DFT results

[r²SCAN] ZnSiN2 in Pmc21: shear modulus μ = 121 GPa, Young's modulus = 306 GPa